Simulation summary

At the a mean-field microkinetic model on rev-vdW-DF2 (worse than guessing on published processes) level, thermal-mode ALD of WSi2, step 1 WCl6, step 2 Si2H6, on the Si-terminated tetragonal WSi2(112) growth surface (doses: 10 Pa for 2 s then 100 Pa for 10 s, with 5 s purges) (remark: this model missed its lab check; some by-products' volatility is assumed; whether it grows is reversed if a metal atom can join or leave the film with one halogen; saturation is unsure, as dense layers rebuild the surface; by-products leave only because the model's crowding weakens their binding; self-limited growth; the amount may depend on the film's assumed reach) shows a net Si gain per ALD cycle at a substrate temperature of 300 °C of 1.6 atoms/nm², a net W gain per ALD cycle at a substrate temperature of 300 °C of 0.78 atoms/nm², a net Si gain per ALD cycle at a substrate temperature of 400 °C of 5.5 atoms/nm² and a net W gain per ALD cycle at a substrate temperature of 400 °C of 2.8 atoms/nm².
At the a mean-field microkinetic model on RPBE//rev-vdW-DF2 (worse than guessing on published processes) level, thermal ALD of TiSi2 on Si-terminated C54-TiSi2(111) from TiCpCl3, then SiH4 (doses: 10 Pa for 2 s then 100 Pa for 10 s, with 5 s purges) (remark: this model missed its lab check; the model has no sink for the precursor's carbon, so any that stays limits growth; saturation is unsure, as dense layers rebuild the surface; no growth of TiSi2; that may be false, as this functional puts deposition too far uphill) shows a net Si gain per ALD cycle at a substrate temperature of 400 °C of 0.00 atoms/nm² and a net Ti gain per ALD cycle at a substrate temperature of 400 °C of 0.00 atoms/nm².
According to a mean-field microkinetic model on optB88-vdW//rev-vdW-DF2 (worse than guessing on published processes), thermal ALD, film: TaSi2, starting surface: TaSi2(10-12), Si-terminated, pulse sequence: TaCl5, Si2H6 (doses: 10 Pa for 2 s then 100 Pa for 10 s, with 5 s purges) (remark: this model missed its lab check; some by-products' volatility is assumed; saturation is unsure, as dense layers rebuild the surface; self-limited growth) has a net Si gain per ALD cycle at a substrate temperature of 300 °C of 2.0 atoms/nm² and a net Ta gain per ALD cycle at a substrate temperature of 300 °C of 1.0 atoms/nm².